Crystal & Symmetry & Case & Functional & Remark & Mean electron mass [electron masses] \\
\hline
NaK$_3$Te$_2$O$_6$ & No. 147 & (0001) biaxial strain, ε$_∥$ = -3.6%, ε$_⊥$ = 0 & optB86b-vdW & - & 1.16 \\
TiHf$_3$O$_8$ & No. 123 & external pressure of 20 GPa & optB86b-vdW+U & - & 1.78 \\
AgAu3O2 & R-3m & -1.5% biaxial strain in the (0001) plane & TPSS & - & 0.83 \\
ZnBeSTe & No. 8 & under biaxial strain of -0.8% in the (001) plane & DFT-PBEsol & - & 0.36 \\
Ti$_2$PbSrO$_6$ & No. 44 & - & LDA+U & - & 0.84 \\
AlNbO4 & P-4m2 & - & DFT-PBE & doubtful & 0.72 \\
Mg$_4$Cd$_3$O$_7$ & No. 44 & ε_[010] = +0.5%, uniaxial & DFT-PBEsol & - & 0.24 \\
NaBO2 & P21/c & - & DFT-PBEsol & - & 0.60 \\